Calculated properties

TiTc(100) [Pm-3m] with a ZrRu(100) [Pm-3m] overlayer was studied in r²SCAN+rVV10, where its work of separation W<sub>sep</sub> equals 4.73 J m⁻², its shortest film–substrate distance equals 2.37 angstrom and its contact potential difference Φ(film) − Φ(substrate) equals -0.22 eV. W(100) [Im-3m] with a HfO<sub>2</sub>(001) [P4<sub>2</sub>/nmc] (distorted by relaxation) overlayer was studied in r²SCAN+rVV10 (remark: an idealized interface; this method failed its lab check), where its inverse areal capacitance of the interface with ions held fixed equals -1.1 m²/F and its ΔEOT in the optical (ion-clamped) limit equals -0.4 angstrom. the InPSb (Sb fraction 0.5)/AlSb heterojunction grown on InP<sub>0.5</sub>Sb<sub>0.5</sub>(001) was studied in HSE06 with spin–orbit coupling, where its calculated bandgap of the second layer equals 1.470 eV. Within r²SCAN+rVV10 with HSE06 band edges, P-6m2 TaN(10-10) on Pnnm FeAs2(101) (remark: this method failed a lab check: a barrier's change between two metals on one substrate) is found to have an electron barrier height of 0.43 eV and a hole barrier height of 0.90 eV. the β-Ga<sub>2</sub>O<sub>3</sub>/β-AlGaO<sub>3</sub> heterojunction grown on β-Al<sub>0.5</sub>Ga<sub>1.5</sub>O<sub>3</sub>(001) was studied in a dielectric-dependent hybrid with spin–orbit coupling, where its conduction band discontinuity ΔE<sub>c</sub> (positive if higher in the second layer) equals 0.944 eV, its calculated bandgap of the first layer equals 5.150 eV and its calculated bandgap of the second layer equals 6.190 eV. Within HSE06 with spin–orbit coupling, the AlAsP (P fraction 0.6875)/InGaP (In fraction 0.1875) heterojunction grown on In<sub>0.1875</sub>Ga<sub>0.8125</sub>P(001) is found to have a conduction band discontinuity ΔE<sub>c</sub> (positive if higher in the second layer) of 0.504 eV, a valence band discontinuity ΔE<sub>v</sub> (positive if higher in the first layer) of -0.392 eV, a calculated bandgap of the first layer of 2.089 eV and a calculated bandgap of the second layer of 2.201 eV. When the interface of CuInS2 with CuInSe2 is measured, the valence band offset is 0.87 eV (in size, core-level XPS). Within r²SCAN+rVV10, I-42d CuInSe2(101) on I-42d CuInS2(101), fit 2 (remark: not checked against measurements) is found to have a valence band discontinuity ΔE<sub>v</sub> (positive if higher in the film) of 0.16 eV and a conduction band discontinuity ΔE<sub>c</sub> (positive if higher in the film) of -0.17 eV. Within r²SCAN+rVV10, NdScO<sub>3</sub>(101) [Pnma] with a ThSe(100) [Fm-3m] overlayer (remark: this method failed a lab check: work of separation) is found to have a work of separation W<sub>sep</sub> of 1.46 J m⁻². the GaS/TiNBr vdW heterojunction was studied in HSE06 with r²SCAN's spin-orbit shift, where its calculated bandgap of the bottom layer equals 1.597 eV and its calculated bandgap of the top layer equals 3.297 eV. a RhGe/AlN(10-10) Schottky contact was studied in r²SCAN with HSE06 band edges (remark: this method failed its lab check), where its electron barrier height equals 2.60 eV and its hole barrier height equals 3.01 eV. Within r²SCAN+rVV10 with HSE06 band edges, a film of TiC(100) [Fm-3m] on AgInS<sub>2</sub>(101) [I-42d] (remark: this method failed a lab check: a barrier's change between two metals on one substrate) is found to have an electron barrier height of 0.55 eV and a hole barrier height of 0.90 eV. Within r2SCAN, Pd on amorphous HfO2 (remark: a learned potential made the glass; this method failed a lab check: effective work function on HfO₂) is found to have an effective work function of the metal on the dielectric of 4.937 eV. the Mo<sub>0.75</sub>W<sub>0.25</sub>Se<sub>2</sub>/HfSeS vdW heterojunction was studied in r²SCAN+rVV10 with HSE06 band edges (remark: this method failed a lab check: barrier for holes), where its valence band discontinuity ΔE<sub>v</sub> (positive if higher in the bottom layer) equals -0.584 eV. Within r²SCAN with HSE06 band edges, Mg/amorphous SiO<sub>2</sub> (remark: a learned potential made the glass; doubtful) is found to have a hole barrier height of 5.874 eV. Within r²SCAN+rVV10 with HSE06 band edges, Sn(100)/CaMoO<sub>4</sub>(001) (scheelite structure) is found to have an electron barrier height of 0.66 eV. the In2Se3-oct/InSe vdW heterojunction was studied in HSE06 with r²SCAN's spin-orbit shift, where its calculated bandgap of the bottom layer equals 2.388 eV and its calculated bandgap of the top layer equals 1.504 eV. Within r²SCAN with HSE06 band edges, a La<sub>3</sub>In/Ga<sub>2</sub>AsSb(001) Schottky contact (remark: this method failed its lab check) is found to have an electron barrier height of -0.20 eV and a hole barrier height of 0.62 eV. the SrSb<sub>2</sub>O<sub>6</sub>(11-20) [P-31m]/ZrSe<sub>3</sub>(001) [P2<sub>1</sub>/m] interface was studied in r²SCAN+rVV10 with HSE06 band edges, where its valence band discontinuity ΔE<sub>v</sub> (positive if higher in the film) equals -2.54 eV and its conduction band discontinuity ΔE<sub>c</sub> (positive if higher in the film) equals 1.37 eV. Within r²SCAN+rVV10, MoO<sub>3</sub>(100) [Pnma] with a PbSe(110) [Fm-3m] overlayer is found to have a work of separation W<sub>sep</sub> of 0.29 J m⁻², a shortest film–substrate distance of 2.70 angstrom and an interface dipole potential step ΔV of -1.74 eV. Within r2SCAN, crystalline HfNbN<sub>2</sub>/amorphous HfSiO<sub>4</sub>, interfacial oxygen 2 nm⁻² (remark: a learned potential made the glass; this method failed its lab check) is found to have an effective work function of the metal on the dielectric of 4.329 eV. R3m InSe(0001) on C2/c NdNbO4(010) was studied in r²SCAN+rVV10 with HSE06 band edges (remark: 4f levels left out), where its valence band discontinuity ΔE<sub>v</sub> (positive if higher in the film) equals 2.17 eV and its conduction band discontinuity ΔE<sub>c</sub> (positive if higher in the film) equals -1.89 eV. Within r²SCAN+rVV10, La<sub>2</sub>Zr<sub>2</sub>O<sub>7</sub>(110) [Fd-3m] with a PbS(110) [Fm-3m] overlayer is found to have a work of separation W<sub>sep</sub> of 0.57 J m⁻², a shortest film–substrate distance of 2.22 angstrom and an interface dipole potential step ΔV of 0.21 eV. the NiAl(110)/1L phosphorene junction was studied in r²SCAN+rVV10, where its W<sub>ad</sub> (unrelaxed) equals 1.446 J m⁻², its interface distance d equals 2.281 angstrom, its work function Φ of the contact equals 4.881 eV and its ΔE<sub>vac</sub> on adding the sheet equals -0.270 eV. P-6m2 TaN(10-11) on R-3m RbPrSe2(0001) was studied in r²SCAN+rVV10, where its shortest film–substrate distance equals 3.75 angstrom and its interface dipole potential step ΔV equals 2.24 eV. Bi(01-12) [R-3m] with a TaSi<sub>2</sub>(10-10) [P6<sub>4</sub>22] overlayer was studied in r²SCAN+rVV10, where its work of separation W<sub>sep</sub> equals 1.64 J m⁻², its shortest film–substrate distance equals 2.75 angstrom and its contact potential difference Φ(film) − Φ(substrate) equals -0.17 eV. Bi substituting for Si at the NiSi<sub>2</sub>(110)/Si(110) interface (areal density 1.59 × 10¹⁴ cm⁻²) was studied in HSE06 (remark: an idealized interface; the same calculation in r2SCAN failed its lab check), where its n-type SBH equals 0.36 eV and its hole barrier height equals 0.79 eV. Within r²SCAN+rVV10, Sb(0001)/Y<sub>2</sub>SiO<sub>5</sub>(001) (X2 oxyorthosilicate structure) is found to have an interface spacing of 2.37 angstrom. CoIr on amorphous HfO2 was studied in r2SCAN (remark: a learned potential made the glass; this method failed a lab check: effective work function on HfO₂), where its effective work function of the metal on the dielectric equals 4.596 eV. CoAl(110) on CaF2(111) (fluorite structure) was studied in r²SCAN+rVV10 (remark: this method failed a lab check: a work of adhesion's change between two substrates), where its work of separation W<sub>sep</sub> equals 0.42 J m⁻², its work of adhesion (capped at twice the metal surface energy) equals 0.42 J m⁻² and its contact angle θ equals 148 deg. the amorphous B<sub>0.8</sub>P<sub>0.2</sub>O<sub>1.7</sub>/1L WS<sub>2</sub> heterojunction was studied in r²SCAN with hybrid band edges (remark: a learned potential made the glass; this method failed its lab check), where its conduction band discontinuity (insulator relative to the semiconductor) equals 3.756 eV and its valence band discontinuity (hole barrier) equals 4.152 eV. TeO<sub>2</sub>(110) [P4<sub>1</sub>2<sub>1</sub>2] with a Pt<sub>3</sub>Te<sub>4</sub>(0001) [R-3m] overlayer was studied in r²SCAN+rVV10, where its shortest film–substrate distance equals 3.49 angstrom and its interface dipole potential step ΔV equals -0.02 eV. Fe(110)/TiO2-ended BaTiO<sub>3</sub>(001) (cubic perovskite structure) was studied in r²SCAN+rVV10 with HSE06 band edges, where its electron barrier height equals 0.12 eV.